Zn2RhTa in #99
functional: DFT-r2SCAN
atomic volume: 14.8 Å³/atom

Pt2NbZn in #123
functional: r²SCAN-L
DOS within ~0.2 eV of EF: 0.396 states/eV per atom